{"formula": "W3O6(BO3)2", "sg": "P1", "xc": "r2SCAN+U", "ΔE_f [eV atom⁻¹]": -2.26}
{"formula": "sodium copper sulfide NaCuS2", "sg": "#12", "xc": "DFT (r2SCAN)", "ΔE_f [eV atom⁻¹]": -0.61}